aluminum arsenate (AlAsO4) (I41md), (100) slab by r2SCAN+rVV10 => surface energy σ 1.30 J m-2
dihafnium selenide (Hf2Se) (P63/mmc), (0001) slab by r2SCAN+rVV10 => surface energy σ 1.52 J m-2
PPd6 (I4/mmm), (114) slab by r2SCAN meta-GGA => surface energy σ 1.42 J m-2
La2Hf5Be12 (R-3m), (0001) surface by r2SCAN meta-GGA => surface energy σ 0.57 J m-2
CaGe3Ni (I4mm), (001) slab, no spin by r2SCAN+rVV10 => surface energy σ 1.28 J m-2
lead diselenide (PbSe2) (I4/mcm), (112) slab by r2SCAN+rVV10 => surface energy σ 0.39 J m-2
Al2As2BaRh4 (I4/mmm), (001) slab, another cut by r2SCAN meta-GGA => surface energy σ 0.80 J m-2
Mo5SiSb2 (I4/mcm), (110) surface by r2SCAN meta-GGA (remark: perhaps lowered by a distortion) => surface energy σ 1.20 J m-2